Simulation summary

an O vacancy with added H near the interface of monoclinic HfO2(001) on amorphous SiO2 (2.5 Å into the monoclinic HfO2 from interface 1) was studied in HISS (remark: one site in one model; the passivant doesn't stay bonded at the defect; a nearby site is lower; a lower state of another sort isn't counted; its depth differs with its charge; the same calculation in HSE06 missed its lab check), where its transition level above valence band of monoclinic HfO2 (+3/+1) equals 3.26 eV.